Calculations on ordered MnS0.5Se0.5 (C2/m) with PET-OMat-S (machine-learned potential) yield a volume of 17.6 Å³/atom.